Calculated properties

hybrid DFT (HSE06) run on Cs2CaSe2 in C2/c, no. 15 finished: theoretical largest energy gap near the Fermi level = 3.217 eV, theoretical energy separation between the highest filled and lowest empty states = 3.217 eV
PET-OMat-S (machine-learned potential) run on Mg2Sc2MnS6 in C2/m finished: isotropic shear modulus μ (Hill approximation) = 38.10 GPa, isotropic Young's modulus in the Voigt–Reuss–Hill (VRH) scheme = 93.65 GPa, Voigt-Reuss-Hill Poisson ratio ν_VRH = 0.229, longitudinal sound speed in the polycrystalline material = 6.034 km s⁻¹, isotropic aggregate VS = 3.576 km s⁻¹, Debye temperature (elastic) = 437.7 K
hybrid DFT (HSE06) run on La2Pd4GeAs3 in P-4m2, no. 115 finished: density of states N(E) averaged over approximately EF ± 0.4 eV = 0.334 states/eV per atom
DFT (PBEsol) run on Mg2TaPd9 in P4/mmm, no. 123 finished: theoretical band-gap energy = 0.00 eV
DFT (PBEsol) run on Mg6PtGa2 in P-62m, no. 189 finished: C44 = 29.87 GPa, Voigt-Reuss-Hill Poisson ratio ν_VRH = 0.284, longitudinal sound speed in the polycrystalline material = 4.361 km s⁻¹, isotropic aggregate VS = 2.395 km s⁻¹, Debye temperature (elastic) = 297.5 K
DFT (PBEsol) run on Pb2Ca2SbBiS in I4mm finished: reciprocal of the direction-averaged inverse hole effective mass = 0.381 m₀, Γ-point frequency of the computational cell's topmost phonon branch = 389.9 cm-1
RS-DDH run on Rb5NaO2Te in P4/mmm, no. 123, neutral vacancy on the Na sublattice (V_Na), 36-atom simulation cell (remark: doubtful) finished: theoretical largest energy gap near the Fermi level = 1.011 eV, theoretical energy separation between the highest filled and lowest empty states = 1.011 eV
DFT (r2SCAN) run on CsFeF4 in Pbcm, no. 57 (remark: not the ground state; doubtful) finished: largest single-site spin moment (m_max) = 4.148 μB
r²SCAN+D3(BJ) run on Sn3S4Se2 in P3m1, no. 156, substitutional Cl impurity at the Se site (Cl_Se) (site 1 of 2), on 1 of 14 sublattice sites finished: cell length a = 3.714 angstrom, c lattice constant = 18.23 angstrom, mean distance between the dopant and its 3 nearest neighbours = 2.762 angstrom, relative change in mean atomic volume = 0.178 %
TASK run on NbRu3Ge2 in P4/mmm, no. 123, (110) surface, 10.6 Å thick finished: work function = 4.14 eV
TASK run on MgZnGa4O8 in R3m, no. 160, substitutional Cd impurity at the Ga site (Cd_Ga) (4-fold site), on 1 of 16 sublattice sites finished: theoretical largest energy gap near the Fermi level = 4.111 eV, theoretical energy separation between the highest filled and lowest empty states = 0.000 eV [experiment: undoped Zn0.5Mg0.5Ga2O4 (alloy, spinel, Fd-3m): band gap = 4.75 eV (single crystal)]
DFT (r2SCAN) run on SnGeSi2O8 in P1, no. 1 finished: formation energy referenced to the Pc phases of GeSiO4 and SnSiO4 = -1.717 meV atom⁻¹